{"compound": "Pt₈PdCu₂", "space_group": "C2/m", "system": "(100) face, 13.4 Å thin film", "method": "r²SCAN", "mean nearest-neighbor separation [Å]": 2.645, "z_max − z_min of the slab's atomic positions [Å]": 12.49, "minimum atomic pair distance r_min [Å]": 2.555}
{"compound": "Ni5Si", "space_group": "P-62m", "system": "(10-10) surface, 11.0 Å film", "method": "r²SCAN", "mean nearest-neighbor separation [Å]": 2.389, "z_max − z_min of the slab's atomic positions [Å]": 9.642, "minimum atomic pair distance r_min [Å]": 2.348}
{"compound": "Ti₆CoCu₅", "space_group": "Cmm2", "system": "(010) face, 12.9 Å thin film", "method": "r²SCAN", "mean nearest-neighbor separation [Å]": 2.472, "z_max − z_min of the slab's atomic positions [Å]": 10.80, "minimum atomic pair distance r_min [Å]": 2.226}
{"compound": "Fe4RhPd4", "space_group": "I4/mmm", "system": "(100) surface, 7.9 Å film", "method": "r²SCAN", "mean nearest-neighbor separation [Å]": 2.530, "z_max − z_min of the slab's atomic positions [Å]": 6.696, "minimum atomic pair distance r_min [Å]": 2.426}